First-principles data

[LDA] TiLiO2 (I41/amd), (001) surface plane, 6.3 Å film: density of states within about 0.2 eV of the Fermi level = 0.286 states/eV per atom
[HSEsol] InGaAl2N4 (P3m1), Mg substituting for Ga, 1 in 4: computed widest gap near the Fermi level = 2.289 eV, computed gap between filled and empty levels = 0.000 eV